First-principles data

At the a study of an altermagnet's splitting in HSE06 (with r2SCAN+rVV10's k-mesh correction) level, monoclinic LiMn2ScSe4 [#14] shows an average altermagnetic spin splitting (HSE06) of 0.065 eV.